Calculated properties

Task: estimate the DFT (r2SCAN) result for ScRh4In3 in Im-3m.
Answer: heat of formation -0.72 eV atom⁻¹

Q: What does r2SCAN+rVV10 give for the Y-Ni-Zn compound YNi2Zn3 in P6/mmm, hexagonal?
A: The heat of formation is -0.40 eV atom⁻¹.

Task: estimate the r2SCAN+rVV10 result for calcium silver phosphide (CaAgP) in P6_3/mmc, hexagonal.
Answer: heat of formation -0.85 eV atom⁻¹

Task: estimate the r2SCAN+rVV10 result for AgTaOCl4 in C2, monoclinic.
Answer: heat of formation -1.65 eV atom⁻¹

Q: What does hybrid DFT (HSE06) give for actinium nitride (AcN) in P6_3mc, hexagonal?
A: The heat of formation is -1.12 eV atom⁻¹.

Task: estimate the DFT (r2SCAN) result for gadolinium rhodium tin hydride (GdRhSnH2) in P6_3/mmc, hexagonal.
Answer: heat of formation -0.64 eV atom⁻¹

Task: estimate the DFT (r2SCAN) result for potassium fluoride (KF3) in P4/mbm, tetragonal.
Answer: heat of formation -1.55 eV atom⁻¹

Task: estimate the DFT (r2SCAN) result for CsZn4Sb3 in R-3c.
Answer: heat of formation -0.19 eV atom⁻¹